Calculated properties

Crystal & Functional & Remark & Log10 of the desorption rate constant in s⁻¹ (200 °C) & Log10 of the desorption rate constant in s⁻¹ (300 °C) & Log10 of the desorption rate constant in s⁻¹ (400 °C) \\
\hline
AlCl₃* on Al/Cu-terminated η2-CuAl(001), Miller indices in the b < c < a setting & detailed balance with unit sticking on r²SCAN+rVV10//rev-vdW-DF2 & the same calculation in rev-vdW-DF2 missed its lab check on binding energies & -8.1 & -3.8 & -0.9 \\
AlCl₂I on the Al-terminated (10-11) surface of Ni₂Al₃ & detailed balance with unit sticking on RPBE//rev-vdW-DF2 & the same calculation in rev-vdW-DF2 missed its lab check on binding energies & -2.3 & 1.0 & 3.3 \\
CH$_3$C(CH$_3$)C(CH$_3$)CH$_3$ on the Al/Ru-terminated (110) surface of RuAl & detailed balance with unit sticking on rev-vdW-DF2 & this method missed its lab check on binding energies & 6.5 & 8.7 & 10.2 \\
SiCl$_2$ adsorbate on a Mo/Si-terminated (110) slab of tetragonal MoSi$_2$ & detailed balance with unit sticking on rev-vdW-DF2 & this method missed its lab check on binding energies & -8.9 & -4.4 & -1.3 \\